Computed values

Task: estimate the MACE-MPA-0 (machine-learned potential) result for Ru2Pt3Ag (P4/mmm).
Answer: bulk modulus 215 GPa

Q: What does SevenNet-l3i5 (machine-learned potential) give for InAu2Sb (Pmmm)?
A: The bulk modulus is 74 GPa.

Q: What does MACE-MPA-0 (machine-learned potential) give for ordered Al0.5In0.5P0.25As0.25Sb0.5 (Cm)?
A: The bulk modulus is 52 GPa.

Q: What does GGA-PBEsol give for K2HgGeSe4 (I-42m)?
A: The bulk modulus is 23 GPa.

Q: What does HISS give for InGaAs2O8 (Immm)?
A: The bulk modulus is 229 GPa.

Q: What does PET-MAD-S 1.6 (machine-learned potential) give for ZrSi2C3 (Imm2)?
A: The bulk modulus is 182 GPa.

Task: estimate the HSE06 hybrid DFT result for PtPd2Cu (P4/mmm).
Answer: bulk modulus 188 GPa

Q: What does PET-OMAD-S (machine-learned potential) give for ordered Ga0.5Al0.5Sb (R3m)?
A: The bulk modulus is 47 GPa.

Q: What does r2SCAN meta-GGA give for GdSnO (C2/m)?
A: The bulk modulus is 80 GPa.

Q: What does PET-OMAD-S (machine-learned potential) give for SnPb3Ge2Si2 (C2)?
A: The bulk modulus is 46 GPa.

Q: What does SG4 give for BaCdSe2 (P6_3/mmc)?
A: The bulk modulus is 52 GPa.

Task: estimate the GGA-PBEsol result for ordered In0.6Al0.4P0.4Sb0.6 (R3m).
Answer: bulk modulus 55 GPa

Q: What does HSE06+D3(BJ) give for Ca2CdI2Br4 (C2/m)?
A: The bulk modulus is 18 GPa.

Q: What does MACE-MPA-0 (machine-learned potential) give for TiRu3C (Pm-3m)?
A: The bulk modulus is 286 GPa.

Task: estimate the PET-OMat-S (machine-learned potential) result for La2Ni3P4 (P-4m2).
Answer: bulk modulus 118 GPa

Q: What does GGA-PBEsol give for Ti2NbC (C2/m)?
A: The bulk modulus is 160 GPa.

Q: What does HSEsol give for InCu4Sn (F-43m)?
A: The bulk modulus is 110 GPa.

Task: estimate the GGA-PBEsol result for Nb4InC2Se (P-6m2).
Answer: bulk modulus 183 GPa

Q: What does GGA-PBEsol give for K2AcLuSe4 (P2/m)?
A: The bulk modulus is 36 GPa.

Task: estimate the GGA-PBEsol result for Ta4NiIr7 (C2/m).
Answer: bulk modulus 319 GPa

Task: estimate the PET-OMat-S (machine-learned potential) result for Pt6AuBi (Fm-3m).
Answer: bulk modulus 183 GPa

Task: estimate the GGA-PBEsol result for TaCuAl (P4/nmm).
Answer: bulk modulus 144 GPa

Q: What does MACE-MPA-0 (machine-learned potential) give for In2Al4N3As3 (P3m1)?
A: The bulk modulus is 94 GPa.

Q: What does HSE06 hybrid DFT give for NbIrAgAl (F-43m)?
A: The bulk modulus is 204 GPa.